Calculated properties

gaseous MnCp(CO)(PH3)⁺, sextet, cation of: carbonyl(cyclopentadienyl)(phosphine)manganese by ωB97X-D3(BJ) (remark: a ground state's spin is unsure) → Hirshfeld spin population on the carbonyl ligand 0.08, spin population on the PH3 fragment from Hirshfeld analysis 0.10